Calculated properties

compound	space group	system	functional	remark	result
gaseous 2-C5F8	-	name: octafluoro-2-pentyne	G0W0@ωB97X-D3(BJ)//ωB97X-D3(BJ)	-	binding energy of occupied level 7 counted down from the HOMO, degenerate levels counted once 17.7 eV
zinc-blende ZnS	F-43m	interstitial Li	r2SCAN	-	Bader charge of the Li atom in charge state +1 0.87 e
Y-O bond breaking by HF₂⁻(aq) in Y₂O₃ modeled as an YF₂(H₂O)-OY(OH)₂(H₂O) cluster	-	3 further explicit waters, etchant at 1 mol/L, a path on which the metal first binds the new group	LC-ωPBE-D3(BJ)/SMD//B3LYP-D4	this method missed its lab check; includes the metal's uptake of water; the metal may hold too few waters; forms with a further bridge, which can be much lower, were left out	relative free energy of the product complex (PC) at 25 °C, with the sum of the isolated reactants set to zero -106.0 kJ/mol
the reaction SiH2I2* → SiH2I* + I* on Si-terminated IrSi(011) (axes b < a < c) precovered with 8.9 Cl per nm²	-	1.57 nm² cell	optB88-vdW//rev-vdW-DF2	the same calculation in rev-vdW-DF2 missed its lab check on clean surfaces' barriers; DFT didn't follow the whole path	reverse activation barrier from the separately adsorbed products 1.92 eV
amorphous multicomponent oxide with In, Ga and Zn cations in a mole ratio of 4:2:3	-	metal with a share of the trapped electrons at an O vacancy holding one H (charge -1; with two electrons trapped on metals)	r2SCAN	such values missed their lab check; a learned potential made the glass; most sites may ionize in a larger cell; some sites include a lasting rearrangement of the glass; most sites are probably less stable than at charge +1	mean absolute ⁷¹Ga quadrupolar coupling constant C_Q over 5 sites where that atom is Ga 22.5 MHz; min abs(C_Q) of ⁷¹Ga for 5 sites with Ga as that atom 15.3 MHz; max abs(C_Q) of ⁷¹Ga for 5 sites with Ga as that atom 33.1 MHz; 1σ site-to-site scatter of the unsigned ⁷¹Ga quadrupole coupling C_Q (e²qQ/h) for 5 sites where the atom in question is Ga 7.8 MHz
silicon	-	Ga_Si–Ga_Si, net spin 0 μB at charge 0 and 1 μB at charge -1	HISS	such values missed their lab check	luminescence band width at 0 K for capture of an electron by the defect with charge 0 0.19 eV; emission FWHM at 0 K for hole capture in charge state -1 0.15 eV
PtF₆ + Ga(CH₃)₃ → Pt(CH₃)F₅ + Ga(CH₃)₂F ligand-exchange transition state in the gas phase	-	triplet path	ωB97X-D3(BJ)	-	imaginary frequency magnitude 97 cm^-1; length of the additional F-Ga bond between the two reactants 1.87 Å; F-Ga Mayer bond order (extra bond between the reactants) 0.60; Hirshfeld group charge Q of the atoms originating from the first reactant -0.76 e; net unpaired spin population on the atoms from the first reactant 0.12
monoclinic zirconia	-	point defect Sr_Zr, charge -1, spin 1/2, about C1 symmetry, nucleus: Zr with 7 O at 2.05 to 2.26 Å, 6.83 Å from the atom with the most spin	PBEsol on HSE06 geometries	this charge is never the stable one; the isotropic part lacks core polarization	⁹¹Zr anisotropic hyperfine coupling constant b (A∥ = a + 2b) -0.46 MHz
Cu	Fm-3m	cleavage through a sheet of Mn on Cu sites in the (100) plane, 3.92 Mn per nm² or 1 per 4 primitive cells of the plane, neutral cell, cut between atomic planes 1.79 Å apart	PBEsol on rescaled r²SCAN geometries	the same calculation in r2SCAN missed its lab check	change in relaxed work of separation per Mn atom (bulk-to-surface segregation energy, negative if embrittling) 0.10 eV; relative change in relaxed W_sep vs. the pure crystal 1.7 %
rutile (titanium dioxide)	-	point defect Mn_Ti, net spin 4 μB at charge -1 and 5 μB at charge -2	HISS	depends on the cell's size; such barriers missed their lab check, and real ones can be far lower	classical barrier for electron capture at charge state -1 (configuration-coordinate diagram) 0.00 eV; non-radiative electron-capture barrier by Marcus theory, starting from charge state -1 0.00 eV
hydrogen interstitial (H_i) in amorphous In-W oxide with In:W = 5:1	-	165-atom sample no. 1, Fermi level at the conduction band minimum, against ½H2	DD-PBE0	a learned potential made the glass; not checked against measurements; includes a lasting rearrangement of the glass	formation energy at the energetically preferred site for a hydroxyl beside a pair of trapped electrons, net charge -1 -0.91 eV
Ni₂Al₃	P-3m1	point defect Ir_Al, the lowest of the inequivalent sites, rich limits set by the pure elements or spontaneous vacancies, ignoring other compounds	RPBE on r²SCAN geometries	not checked against measurements	Ir impurity formation energy in the Ni-rich limit, referenced to bulk Ir 0.19 eV; Ir impurity formation energy in the Al-rich limit, referenced to bulk Ir 1.18 eV
B-doped InAs (F-43m, 2.8×10²⁰ cm⁻³, 1.56% of In sites substituted)	-	periodic array of neutral dopants, at the undoped r2SCAN+rVV10 lattice, no spin-orbit coupling	TASK on r²SCAN geometries	not checked against measurements	CB group velocity divided by that of the pristine host, corrected for supercell folding and taken at the level one electron per impurity atom would reach 0.99; conduction-band spectral weight after unfolding, at the energy one electron per impurity atom would reach 92 %; B contribution to the conduction band at the energy reached by filling it with one electron per dopant 2.5 %; fraction of the conduction band on the replaced host atom prior to doping, at the filling level for one electron per dopant 0.9 %
breaking of the Ga-O bond by HF(aq) in gallium silicate modeled as the cluster Ga(OH)₂(H₂O)-OSi(OH)₃	-	3 further explicit waters, etchant at 1 mol/L, a path on which the metal first binds the new group	ωB97M-V/C-PCM//B3LYP-D4	this method missed its lab check; the metal has fewer neighbors than in many solids, so may react far more easily than its film; the metal may hold too few waters; ωB97M-V's barriers on metals are below measured ones; forms with a further bridge, which can be much lower, were left out	activation free energy at 25 °C (largest rise from the reactants or any earlier minimum) 38.1 kJ/mol; log10 of the Eyring rate constant per bond (s⁻¹) at 25 °C and 1 M etchant 6.1
HCHO(ads) → HCO(ads) + H(ads) on Mo(110) at a F precoverage of 10.7 nm⁻²	-	1.12 nm² cell	harmonic transition-state theory on r²SCAN+rVV10//rev-vdW-DF2	the same calculation in rev-vdW-DF2 missed its lab check on clean surfaces' barriers; the layer rearranges into a higher form than its reference, and a lower one may exist; the layer has a lower arrangement that the search missed	log₁₀ of the forward rate constant kf (s⁻¹) at 200 °C 9.5; log₁₀ of the forward rate constant kf (s⁻¹) at 300 °C 10.2; log₁₀ of the forward rate constant kf (s⁻¹) at 400 °C 10.7; base-10 logarithm of the per-site reverse rate constant in s⁻¹ at 300 °C and unit coverages 4.8
cobalt	Fm-3m	suspended (110)-oriented film, 1.84 nm in thickness,, 15 atomic layers	r²SCAN on rescaled PBEsol geometries	a lower magnetic state may have been missed	largest local magnetic moment on any atom 2.00 μ_B; lowest site magnetic moment (largest moment taken as positive) 1.84 μ_B; signed sum of atomic magnetic moments in the 15-atom cell 28.43 μ_B
reaction HCOOH* → HCOO* + H* on Ir(211) precovered with 1.6 hfac per nm²	-	1.82 nm² cell, hfac: hexafluoroacetylacetonate	optB88-vdW//rev-vdW-DF2	the same calculation in rev-vdW-DF2 missed its lab check on clean surfaces' barriers	ETS − EIS, with the adsorbed reactant as initial state 0.39 eV; reverse activation barrier from the separately adsorbed products 1.21 eV
aluminum arsenide	F-43m	in biaxial tension in (100), equal strains in the plane, free along its normal	r2SCAN	-	stored elastic energy when biaxially strained by 12% 192.0 meV/atom; stored elastic energy when biaxially strained by 14% 251.8 meV/atom; stored elastic energy when biaxially strained by 16% 317.4 meV/atom; stored elastic energy when biaxially strained by 18% 387.6 meV/atom; stored elastic energy when biaxially strained by 20% 461.0 meV/atom; stored elastic energy when biaxially strained by 22% 536.2 meV/atom
rearranged form of amorphous Al2O3 with OH, then modified (added HF: 0.9 per nm²)	-	recoil ejection of AlF(OH) from the surface, kick along the outward normal to the group AlF(OH) as a whole, which has 2 Al-O bonds to the surface and whose Al lies 2.05 Å below the highest atom, 1.11 nm² cell at 0 K, one trajectory after a recoil of 16.22 eV	r²SCAN molecular dynamics	a learned potential made the glass	magnetic moment summed over the atomic spheres of the AlF(OH) at 7.7 fs 0.00 μ_B; magnetic moment summed over the atomic spheres of the AlF(OH) at 15.67 fs 0.00 μ_B; magnetic moment summed over the atomic spheres of the AlF(OH) at 24.06 fs 0.00 μ_B; magnetic moment summed over the atomic spheres of the AlF(OH) at 32.89 fs 0.00 μ_B; magnetic moment summed over the atomic spheres of the AlF(OH) at 43.39 fs 0.00 μ_B; magnetic moment summed over the atomic spheres of the AlF(OH) at 55.39 fs 0.00 μ_B
H transfer from adsorbed CH₃C(CH₂)NC(CH₂)NCH(CH₂)CH₂ to the Ni/Si-terminated NiSi(010) surface (unit cell with b < a < c) to give CH₂CH(CH₂)NC(CH₂)NC(CH₂)CH₂* and H*	-	-	harmonic transition-state theory on rev-vdW-DF2	this method missed its lab check on barriers	log₁₀ of the forward rate constant kf (s⁻¹) at 200 °C 6.0; log₁₀ of the forward rate constant kf (s⁻¹) at 300 °C 7.0; log₁₀ of the forward rate constant kf (s⁻¹) at 400 °C 7.7; base-10 logarithm of the per-site reverse rate constant in s⁻¹ at 300 °C and unit coverages 6.1
alpha-calcium fluoride	-	Hᵢ–V_Ca, charge -1, C2v symmetry, local vibrational mode: the 3rd highest of 4, a bend or wag of H across its bonds to F and F	r2SCAN	-	mode kinetic energy fraction on the defect H 0.96; angle of the mode eigenvector to a ⟨110⟩ axis at the defect's hydrogen atom 1 degrees
isolated Ir adatom on strained Pt(111) (in-plane εxx = εyy = −3%)	-	-	transition-state theory on r²SCAN+rVV10	not checked against measurements	k_hop per path along the easiest direction (T = 25 °C) 1.3e+09 s⁻¹; k_hop per path along the easiest direction (T = 100 °C) 5.2e+09 s⁻¹; k_hop per path along the easiest direction (T = 250 °C) 2.5e+10 s⁻¹; k_hop per path along the easiest direction (T = 400 °C) 6.1e+10 s⁻¹
interstitial C near the interface of SiO2 on the polar faces of 4H-SiC (model 3)	-	1.5 Å into the 4H-SiC from interface 1, the Si face, (0001), of 4H-SiC against SiO2, bonded to 2 C + 1 Si at charge +2, bonded to 1 C + 3 Si at charge -2	HSE06	one site in one model; the defect moves or rebonds away from this site; its depth differs with its charge	total spin magnetisation in charge state +1 1 μ_B; distance from the C atom to its nearest bonded neighbor, Si, in the +1 charge state 1.857 Å; IAO charge of the C atom, charge state +1 -1.07 e; largest local magnetic moment by Hirshfeld analysis, on C, charge state +1 0.59 μ_B
aqueous OH⁻ attack on the Si-H bond of the silicon native oxide model cluster Si(OSiH₃)₂(SiH₃)-H in the presence of N(CH₃)₄⁺	-	3 further explicit waters, etchant at 1 mol/L, its parts already together, an alternative to the lowest path found, associative path	r²SCAN-D4/SMD//B3LYP-D4	this method missed its lab check	activation free energy at 25 °C (largest rise from the reactants or any earlier minimum) 30.5 kJ/mol
gallium phosphide	-	point defect Ru_Ga, charge -1, spin 1, about C3v symmetry, nucleus: Ga with 4 P at 2.34 to 2.37 Å, 3.85 Å from the atom with the most spin, mean of 6 alike	r²SCAN on HSE06 geometries	the ground state is unsure	spin-up minus spin-down electron count in the atom's Voronoi cell 0.029 electrons
intermediate of the gas-phase ligand exchange Co(acac)2 + SiH2I2 → Co(acac)I + SiH2IOC(CH3)(CHC(CH3)(O))	-	quartet, with both the old and the new bonds; acac: acetylacetonate	PBE0-D3(BJ)//ωB97X-D3(BJ)	not checked against measurements	enthalpy change from the free reactants at 298 K 2.5 kJ/mol
(0001) slab in vacuum with 6 cation layers cleaved from bulk wurtzite GaN (space group P6_3mc)	-	2×2 cell, with 4 × (OH⁻ added on the positive face and H⁺ added on the negative face) per 35 Å² cell	r²SCAN on r²SCAN+rVV10 geometries	not checked against measurements; the relaxation didn't fully converge; unsure, as the film's gap is nearly or fully closed in r2SCAN+rVV10; includes the effect of the field from its faces' net charge	surface excess energy per unit area relative to the parent crystal and gaseous H₂O at 0 K, averaged over both sides 0.123 J m⁻²; formation energy from bulk wurtzite (P63mc) and free H₂O molecules at 0 K 22.4 meV per cation; H₂O adsorption energy per pair of charges placed on the faces, relative to the clean slab (negative if exothermic) -3.480 eV
4H-silicon carbide	-	Sc_Si–P_Si, in its lowest form at each charge	DD-r²SCAN	not checked against measurements	lowest principal value of the force dipole tensor at defect charge q = +1, Fermi level at the top of the valence band (positive when it dilates the crystal) 1.8 eV; intermediate principal double-force moment of the defect (elastic dipole, positive = expansive), charge +1, Fermi level at the top of the valence band 11.3 eV; maximum eigenvalue of the elastic dipole tensor Pij for q = +1 and EF = E_VBM (positive = expansive) 15.2 eV
second transition state in the aqueous cleavage of the Ge-Ge bond of Ge(OH)3-GeH3 (a cluster model of germanium) by water (helped by NH3)	-	3 further explicit waters, etchant at 1 mol/L, associative path; at this point: Ge-Ge breaks	B3LYP-D4/C-PCM	-	Ge–Ge(leaving group) distance 3.438 Å; imaginary frequency magnitude 54 cm^-1
monoclinic hafnium oxide	-	Sn_Hf–N_O, charge +2, spin 1/2, on the O site with 3 Hf at a mean 2.08 Å, about C1 symmetry, nucleus: Hf with 7 O at 2.03 to 2.25 Å, 3.08 Å from the atom with the most spin	HSE06	-	spin-up minus spin-down electron count in the atom's Voronoi cell 0.010 electrons; integrated s spin density inside the atomic PAW sphere 0.001 electrons; p contribution to the site's PAW-sphere spin magnetisation 0.001 electrons; d-projected spin magnetization within the atom's PAW sphere 0.007 electrons
amorphous ternary oxide containing gallium and zinc in a mole ratio of 1 to 2	-	O atom (bonded to 1 Ga and 3 Zn; 3.33 Å from the defect) at an O vacancy (charge +2; the missing O was bonded to 4 Zn; nearest metals Zn at 1.9 Å, Zn at 2.1 Å, Zn at 2.4 Å, Zn at 3.0 Å and Zn at 3.3 Å)	r2SCAN	such values missed their lab check; a learned potential made the glass; the sign means little, as η is near 1	¹⁷O quadrupolar coupling constant C_Q 3.00 MHz; quadrupolar asymmetry parameter ηQ 0.91
amorphous Ga₂O₃ (a-Ga₂O₃)	-	O atom (bonded to 2 Ga; 3.78 Å from the defect) at an O vacancy (charge 0; the missing O was bonded to 3 Ga; nearest metals Ga at 1.4 Å, Ga at 1.7 Å, Ga at 2.5 Å, Ga at 3.3 Å and Ga at 3.4 Å)	LAK on r²SCAN geometries	such values missed their lab check; a learned potential made the glass	¹⁷O quadrupolar coupling constant C_Q 5.09 MHz